crystal, space group, system, method, average DOS within approximately ±0.2 eV of the Fermi level [states/eV per atom], average Fermi velocity [10⁵ m/s], energy relative to the unstrained structure [meV atom⁻¹], mean in-plane stress (negative in compression) [GPa]
rocksalt LaTe, "Fm3̄m, #225", ε_biax = -1.5% in the (110) plane, r2SCAN, 0.659, 6.711, 4.500, -1.371